* hexagonal Gd₂FeNi [P6₃/mmc]: r2SCAN total magnetic moment per atom 3.35 μB/atom
* Y2TiN3 [P-3m1]: r2SCAN total magnetic moment per atom 0.00 μB/atom
* hexagonal MoN [P6₃/mmc]: r2SCAN total magnetic moment per atom 0.00 μB/atom
* D019 Fe₃Ga [P6₃/mmc]: r2SCAN total magnetic moment per atom 1.84 μB/atom
* Sc4NiZn [F-43m]: r2SCAN total magnetic moment per atom 0.00 μB/atom
* PrCuGe [P63/mmc]: r2SCAN (remark: 4f moments left out) total magnetic moment per atom 0.00 μB/atom
* rhombohedral Y₂CTe [R3̄m]: r2SCAN total magnetic moment per atom 0.00 μB/atom
* hexagonal Sc₅Si₃ [P6₃/mcm]: r2SCAN total magnetic moment per atom 0.00 μB/atom
* As4Te3Se3 [Cm]: r²SCAN+rVV10 total magnetic moment per atom 0.00 μB/atom
* aragonite CaCO3 [Pnma]: HSE06 total magnetic moment per atom 0.00 μB/atom
* cubic Rb₂Pb₂O₃ [I2₁3]: r2SCAN total magnetic moment per atom 0.00 μB/atom
* MnMo2S4 [C2/m]: r²SCAN+rVV10 total magnetic moment per atom 0.00 μB/atom
* orthorhombic Y₂Ge₅ [Pmmn]: r2SCAN total magnetic moment per atom 0.00 μB/atom
* monoclinic In₂V₂O₇ [Cm]: HSEsol total magnetic moment per atom 0.18 μB/atom
* NaFe3O5 [Pnnm]: r²SCAN+U total magnetic moment per atom 0.00 μB/atom
* orthorhombic SnW₁₂Mo₁₁O₄₈ [Cmmm]: r²SCAN+U total magnetic moment per atom 0.64 μB/atom